Computed values

| Compound | Case | Functional | Remark | Result |
|---|---|---|---|---|
| interstitial H in the SiO₂/Si(111) interface region | 0.8 Å into Si from interface 1, 2 Si bonds at q = +1, 1 Si bonds at q = -1 | HISS | one site in one model; a metastable level in HSE06; its depth differs with its charge; the same calculation in HSE06 missed its lab check | Et − Ev (0/-1), Si 1.13 eV |
| interstitial Si near the interface of HfO2/SiO2 on Si(001) | 1.7 Å into the amorphous SiO2 from interface 2, the first interface of SiO2 with HfO2, bonded to 2 O at charge +2, bonded to 3 O + 1 Si at charge 0 | hybrid DFT (HSE06) | one site in one model; one charge is only metastable; includes a wider rearrangement of the stack; the defect moves or rebonds away from this site; not converged with the cell's size; this method missed its lab check | Et − Ev (+1/0), Si 1.45 eV; (+1/0) charge transition level below the CBM of Si -0.32 eV; E(+1/0) − EV, with EV of amorphous SiO₂ 5.07 eV; E_CBM(a-SiO₂) − ε(+1/0) 2.40 eV; E(+1/0) − EV, with EV of amorphous HfO₂ 4.64 eV; E_CBM(a-HfO₂) − ε(+1/0) 0.91 eV |